tetragonal Zr-Rh-Au compound ZrRhAu (I4mm, #107), (100) slab, thickness t = 8.5 Å by GGA-PBEsol → density of states within about 0.2 eV of the Fermi level 0.658 states/eV per atom
AgIn5 (P4/mmm), (110) surface, 4.6 Å film by r²SCAN → mean distance to the nearest neighbour 3.032 Å, distance between the film's outermost nuclei 2.529 Å, shortest distance between two atoms 2.754 Å
cubic Ta-Ru compound Ta3Ru (Fm-3m, #225), (110) slab, thickness t = 9.0 Å by HSE → calculated band gap 0.00 eV
trigonal Pu-Ta-Rh compound Pu2TaRh9 (P-3m1, #164) by PBEsol+D3(BJ) (remark: doubtful: a missing or small moment may come from starting with too little spin, or none) → volume 14.4 Å³ per atom